First-principles data

TASK predicts that O vacancy with added N near the amorphous SiO2/amorphous InGaZnO4 interface (at a depth of 2.2 Å in amorphous InGaZnO4 from interface 1) (remark: one site in one model; the glass itself may hold the carrier; includes a wider rearrangement of the stack; the same calculation in HSE06 missed its lab check) has an Et − Ev (+2/-1), a-InGaZnO4 of 0.91 eV. hybrid DFT (HSE06) gives an O vacancy with added S near the interface of amorphous Al2O3 on amorphous InGaZnO4 (0.6 Å into the amorphous Al2O3 from interface 1) (remark: one site in one model; a metastable level; the passivant doesn't stay bonded at the defect; includes a wider rearrangement of the stack; this method missed its lab check) an Et − Ev (+3/+2), a-InGaZnO4 of 0.97 eV.